Simulation summary

crystal  space group  method  result
(100)-oriented Tm₁₃In₂ surface  #12  r2SCAN  work function φ 3.3 eV
(H₃O)₄HfWF₁₂  #12  r²SCAN+rVV10  cell volume per atom 10 Å^3/atom